Simulation summary

AlN(0001) surface with three F atoms per four surface Al atoms, surface Al atom (bonded to 3 N, and to O of the adsorbate; 1.8 Å below the adsorbate-free surface's top heavy atom; one of 2 alike) beside intact adsorbed MoO2Cl2, areal coverage of 1.00 per square nanometer by HSE06 ΔSCF on r2SCAN+rVV10 geometries (remark: its lab check passed, but had no case like this; the slab has an unscreened polarization field; the slab's own field lowers the top's lines by roughly 0.55 eV against the substrate's; its calibration, in a metal, may not carry over; a bond of the surface opens) -> E_B(Al 2p3/2) (adsorbate-free surface E_vac = 0, calibrated to one experimental line) 80.25 eV
amorphous Al2O3 with 7.2 F per nm², Al atom (bonded to O and 2 C, and to F of the surface) of intact adsorbed AlMe2(OiPr), coverage 0.90 per nm² by HSE06 ΔSCF on r2SCAN+rVV10 geometries (remark: its lab check passed, but had no case like this; one small patch, and a learned potential made the glass; the surface is metastable, as it has a lower form; its calibration, in a metal, may not carry over; a bond of the surface opens) -> E_B(Al 2p3/2) (adsorbate-free surface E_vac = 0, calibrated to one experimental line) 79.85 eV